DD-PBE0 on HSE06 geometries run on zinc-blende SiGe (F-43m), Mn on Si's site, an ordered alloy, charge -1, spin 2, about Cs symmetry, nucleus: Si with 4 Ge at 2.39 to 2.41 Å, 3.94 Å from the atom with the most spin, mean of 2 alike (remark: may be spin-contaminated) finished: net spin on the atom (in its Voronoi cell) = -0.006 electrons
one-shot HSE06 on r2SCAN+rVV10 orbitals and geometries run on unsupported (101) thin film of I41/amd anatase TiO2 with a thickness of 6 metal-atom layers, 2×1 cell, bare, doped with 2 Nd for Ti and 1 O vacancy per 39 Å² cell, dopants in the outermost cation layer (remark: the same calculation in r2SCAN+rVV10 missed its lab check) finished: segregation energy from the film's middle (negative if favorable) = -0.219 eV per Nd
HSE06 on r2SCAN+rVV10 geometries run on antipolar orthorhombic (Pbca) Hf0.5Zr0.5O2 with Sn on 6.25% of the cation sites, clamped to the polar phase's (111) plane at 0% biaxial strain, in its own lowest orientation, one quasi-random Hf15Zr15Sn2O64 cell (remark: not checked against measurements) finished: energy relative to the polar Pca21 film = -7.4 meV per formula unit
G0W0@ωB97X-D3(BJ)//ωB97X-D3(BJ) run on gaseous Mn(EtCp)2, name: bis(ethylcyclopentadienyl)manganese (remark: not checked against measurements; a ground state's spin is unsure) finished: binding energy of occupied level 19 (counted from the highest, with levels of like energy grouped) = 15.7 eV, binding energy of occupied level 20 (counted from the highest, with levels of like energy grouped) = 16.6 eV, binding energy of occupied level 21 (counted from the highest, with levels of like energy grouped) = 17.4 eV, binding energy of occupied level 22 (counted from the highest, with levels of like energy grouped) = 17.8 eV, binding energy of occupied level 23 (counted from the highest, with levels of like energy grouped) = 20.3 eV, binding energy of occupied level 24 (counted from the highest, with levels of like energy grouped) = 22.2 eV
rev-vdW-DF2//r2SCAN+rVV10 run on HBr adsorbed on GaN(10-10), with one OH on each top Ga and one H on each top N, coverage 1.01 per nm², intact (remark: not checked against measurements; at best metastable, as a reacted form is lower in r2SCAN+rVV10) finished: adsorption energy (negative if bound) = -0.26 eV
PBEsol with a finer k-mesh on r2SCAN+rVV10 geometries run on wurtzite Al0.67Sc0.33N(0001) film sandwiched between two Mo(110) electrodes under short-circuit boundary conditions, 8 cation planes thick, ordered alloy with zigzag chains of the rarer cation, bcc Mo strained to fit the film, abrupt single-domain model, with Sc in place of all the outermost cations at its top interface, polarized toward the top interface (remark: the same calculation in HSE06 missed its lab check) finished: electron barrier (interface that the polarization points away from) = 0.78 eV, electron barrier (interface that the polarization points toward) = 1.92 eV, hole barrier (interface that the polarization points away from) = 2.12 eV, hole barrier (interface that the polarization points toward) = 0.98 eV
r²SCAN run on an extra Ir atom in amorphous LaAlO3, charge -1, Fermi level at mid-gap, mean over cells' lowest sites (remark: not checked against measurements; a learned potential made the glass) finished: solution energy (against bulk Ir) = 3.64 eV, solution energy (against a free Ir atom) = -3.47 eV
ωB97M-V/C-PCM//B3LYP-D4 run on the aqueous cleavage of the Si-O bond of SiF3-OHf(OH)3 (a cluster model of a silicate of Hf) by water (helped by H3PO4), 3 further explicit waters, etchant at 1 mol/L, associative path (remark: this method missed its lab check; includes the metal's uptake of water; the metal may hold too few waters; forms with a further bridge, which can be much lower, were left out) finished: Gibbs energy of the fourth intermediate relative to the separated reactants (adduct, 25 °C) = -25.2 kJ/mol, Gibbs energy of the fifth transition state relative to the separated reactants (Si-O breaks, 25 °C) = -35.8 kJ/mol, Gibbs energy of the product complex relative to the separated reactants (25 °C) = -50.5 kJ/mol
HSE06 at r2SCAN's lattice run on hexagonal La2O3 (P-3m1), interstitial H next to interstitial H, charge 0, C2h symmetry, local vibrational mode: the 2nd highest of 4, mainly a rattling of the whole H2 molecule finished: harmonic wavenumber = 793 cm-1
harmonic transition-state theory on RPBE//rev-vdW-DF2 run on decomposition CH3N(CH2)CH2CH(CH3)O* → CH3NCH2CH(CH3)O* + CH2* on θ-CuAl2(101) with Al/Cu termination (remark: the surface itself rearranges) finished: log10 of the forward rate constant in s⁻¹ (200 °C) = 1.7, log10 of the forward rate constant in s⁻¹ (300 °C) = 3.8, log10 of the forward rate constant in s⁻¹ (400 °C) = 5.3
r2SCAN+rVV10 run on held-flat layered hexagonal ZnO with Se on the anion site at 2.08% occupancy, stress-free, Zn48O47Se cell (remark: not checked against measurements) finished: energy relative to the wurtzite phase = 119.5 meV per formula unit
one-shot HSE06 on r2SCAN+rVV10 orbitals and geometries run on freestanding (001)-oriented antipolar Pbca ZrO2 thin film with a thickness of 6 cation layers, indexed on a 10.1 × 5.3 × 5.1 Å cell, bare, doped with 1 Ti for Zr per 53 Å² cell, dopants in the outermost cation layer (remark: not checked against measurements; the k-mesh can miss a band edge) finished: ionisation energy (face near the dopants) = 7.91 eV, ionisation energy (far face) = 7.71 eV, electron affinity (face near the dopants) = 2.87 eV, electron affinity (far face) = 2.67 eV, calculated band gap (counting any surface states) = 5.04 eV
HSE06 ΔSCF on r2SCAN+rVV10 geometries run on bare (0001) face of beta-Si3N4, surface N atom (bonded to 2 Si, and to Ru of the adsorbate; 0.2 Å below the adsorbate-free surface's top heavy atom) beside intact adsorbed RuCp2, coverage 0.67 per nm² (remark: its lab check passed, but had no case like this; the surface is metastable, as it has a lower form; partly dissociated, with a bond stretched by over 18%) finished: core-level N 1s binding energy (from the vacuum level of the adsorbate-free surface, calibrated to one measured line) = 402.78 eV, core-level N 1s binding-energy shift (relative to the substrate's own line) = 0.12 eV
r2SCAN on r2SCAN+rVV10 geometries run on hydroxylated w-ZnO(0001) with a bridging OH coverage of 5.6 nm⁻², O atom (bonded to C, and to Zn of the surface; accepting an H bond from O; one of 2 alike) of intact adsorbed CO2, coverage 0.92 per nm² (remark: the slab has an unscreened polarization field; a bond of the surface opens) finished: Bader charge of O (ground state) = -1.26 e, Bader charge of O (with the core hole, counting its charge) = -0.72 e, adsorbate's gain of Bader electrons with the core hole (which overstates the charge transfer) = 0.37
DD-r2SCAN run on zincblende GaP, Ga antisite on the P site (Ga_P), net spin 3 μB at charge +1 and 2 μB at charge 0 (remark: the spin is unsure; such values missed their lab check) finished: emission width at 0 K (electron capture at charge +1) = 0.20 eV
detailed balance with unit sticking on RPBE//rev-vdW-DF2 run on MoH2Cp2 adsorbed on Mo/Si-terminated tetragonal MoSi2(110) (remark: the same calculation in rev-vdW-DF2 missed its lab check on binding energies) finished: log10 of the desorption rate constant in s⁻¹ (200 °C) = 8.8, log10 of the desorption rate constant in s⁻¹ (300 °C) = 10.3, log10 of the desorption rate constant in s⁻¹ (400 °C) = 11.3
LAK on r2SCAN geometries run on amorphous In-Ga-Zn-O (In:Ga:Zn = 1:4:1), O atom (bonded to 1 In, 1 Ga and 1 Zn; 3.23 Å from the defect) at interstitial H (charge -1; as H on metal; nearest metals Ga at 1.6 Å, Ga at 1.6 Å, Ga at 2.5 Å, Ga at 3.1 Å and Ga at 3.3 Å) (remark: such values missed their lab check; a learned potential made the glass; usually not the lowest form at this charge; includes a lasting rearrangement of the glass; the sign means little, as η is near 1) finished: quadrupole coupling C_Q of ¹⁷O = 3.79 MHz
RPBE//rev-vdW-DF2 run on CO2 on the Ni-terminated (100) surface of δ-Ni2Si (axes b < a < c) bearing 5.7 CO species per nm², 1.05 nm² cell (remark: the same calculation in rev-vdW-DF2 missed its lab check on clean surfaces) finished: adsorption energy (negative if bound) = 0.16 eV
harmonic transition-state theory on r2SCAN+rVV10//rev-vdW-DF2 run on AlI2_ads → AlI_ads + I_ads on aluminum-terminated NiAl(100) (remark: the same calculation in rev-vdW-DF2 missed its lab check on barriers) finished: log10 of the backward rate constant in s⁻¹ (300 °C, per site at unit coverages) = 5.5
r2SCAN on HSE06 geometries run on diamond-cubic Ge (Fd-3m), Ta on a lattice site (Ta_Ge), at the measured lattice, charge -1, spin 1, about Td symmetry, nucleus: Ta with 4 Ge at 2.52 Å, part of the defect and with the most spin finished: net spin on the atom (in its Voronoi cell) = 1.380 electrons
rev-vdW-DF2 run on CH3O adsorbed on the Ir(211) surface with 1.6 preadsorbed acetylacetonate ligands per nm², 1.82 nm² cell, acac: acetylacetonate (remark: this method missed its lab check on clean surfaces; the layer has a lower arrangement that the search missed; the search may have missed a lower arrangement of the layer; the clean surface's cell may differ in width) finished: change in adsorption energy from the clean surface (positive if weaker) = 0.08 eV
rev-vdW-DF2 run on ZrCl adsorbed on Al-terminated D023-ZrAl3(110) (remark: this method missed its lab check) finished: formation energy (against Zr(s), HCl(g) and H2(g)) = -2.05 eV
RPBE//rev-vdW-DF2 run on NH2NH on the TMM-covered Ru(0001) surface (2.9 TMM nm⁻²), 1.02 nm² cell, tmm: trimethylenemethane (remark: the same calculation in rev-vdW-DF2 missed its lab check on clean surfaces) finished: formation energy (against NH3(g) and H2(g)) = 2.52 eV, change in adsorption energy from the clean surface (positive if weaker) = 1.43 eV
r2SCAN+rVV10 run on α-cristobalite SiO2(101) surface with 4.9 single silanol groups per nm², band of the wag of NH2 bonded to Hf (one mode per cell) at the reacting site after the step O-HfI3* + NH3 → O-HfI2(NH2)* + HI (earlier: HfI4 binds at O-H and loses I as HI), 1.6 nm² cell (remark: such values missed their lab check in r2SCAN+rVV10; the product may have lower forms; less sure, as it couples to atoms that were held) finished: harmonic wavenumber = 514 cm-1, harmonic wavenumber with D in place of H = 399 cm-1
r2SCAN+rVV10 run on fluorine at the coincidence interface joining Mo(110) to a graphene bilayer, most stable site, one solute atom per 1.12 nm², matched at 16:22 surface cells, rotated by 6.2°, graphene strained by -0.1% and -2.6% (remark: an idealized interface, with no sites tried inside the graphene) finished: shortest F-Mo distance from the solute = 2.05 Å, shortest F-C distance from the solute = 2.24 Å, Bader charge of the F solute = -0.76 e, Voronoi volume of the F solute = 11.7 Å³
HSE06 ΔSCF on r2SCAN geometries run on a-In-Ga-O (cation ratio In:Ga = 3:1), O atom (neighbours In at 2.06 Å (which has 5 O), In at 2.09 Å (4 O), In at 2.14 Å (6 O); 3.53 Å from the defect) at an O vacancy (charge +2; the missing O was bonded to 3 In; nearest metals In at 2.5 Å, In at 2.6 Å, In at 2.9 Å, Ga at 3.1 Å and In at 3.2 Å) (remark: not checked against measurements; a learned potential made the glass; includes a lasting rearrangement of the glass; without the cell's charged background, about 0.2 eV higher per unit of positive charge) finished: core-level O 1s binding-energy shift (relative to its element's mean in the defect-free film) = 0.35 eV
HSE06-D3(BJ)//r2SCAN+rVV10 run on hydroxylated m-ZrO2(-111) slab carrying 4.5 bridging OH groups per square nanometre, reaction O-Zr(NEt2)3* + H2O → O-Zr(NEt2)2(OH)* + HNEt2 (co-reactant's ligand exchange; following O-H* + Zr(NEt2)4 → O-Zr(NEt2)3* + HNEt2; the grafted Zr is bonded to two O of the surface), 1.33 nm² cell (remark: not checked against measurements; other bonds change too) finished: reaction energy (from the separated reactants to the separated products) = -0.90 eV, reaction energy (from the separated reactants to the adsorbed products, before desorption) = -0.78 eV
optB88-vdW//rev-vdW-DF2 run on reaction chain-C6* → CCCCC* + C* on Al/Co-terminated CoAl(110), chain-C6: a chain of bare carbon atoms (remark: not checked against measurements) finished: reaction energy (each species adsorbed separately) = -0.01 eV
harmonic transition-state theory on RPBE//rev-vdW-DF2 run on surface reaction CH3CH2I_ads → CH3CHI_ads + H_ads on Rh(111) with 9.9 × 10¹⁴ cm⁻² of preadsorbed F, 1.01 nm² cell (remark: an adsorbed state may be short-lived) finished: log10 of the backward rate constant in s⁻¹ (300 °C, per site at unit coverages) = 9.5
DD-PBE0 on HSE06 geometries run on rutile O2Sn, Cr-on-Sn substitution (Cr_Sn), charge +1, spin 1/2, about D2h symmetry, nucleus: O with 1 Cr at 1.89 Å and 2 Sn at 2.15 Å, 1.89 Å from the atom with the most spin, mean of 2 alike (remark: the ground state is unsure) finished: isotropic ¹⁷O hyperfine coupling a = 3.21 MHz, axial ¹⁷O hyperfine coupling b (A∥ = a + 2b) = 3.90 MHz, quadrupole coupling eQVzz/h of ¹⁷O = 4.77 MHz, net spin on the atom (in its Voronoi cell) = -0.052 electrons
rev-vdW-DF2 run on clean platinum (111) surface, ordered monolayer of the phosphonic acid C11H25O3P (R-PO(OH)2 → RPO3H* + ½ H2, R = undecyl), 4.28 molecules per nm², 2 per cell (remark: this kind of calculation missed its lab check; such changes were mostly too negative) finished: change in work function on coating = -1.88 eV
r2SCAN+rVV10 run on freestanding (100)-oriented Hf0.5Zr0.5O2 thin film 6 cation layers thick, cut from the ferroelectric orthorhombic Pca2_1 phase, polar axis c, Hf and Zr in alternate planes, 1×2 cell, bare, doped with 2 Lu for Hf and 1 O vacancy per 51 Å² cell, dopants in the middle layers (remark: not checked against measurements; includes a rearrangement of a face; its sign can depend on which middle layer the dopants took) finished: change on doping in the vacuum-level step (face with the higher vacuum level before doping minus face with the lower vacuum level before doping) = -0.38 eV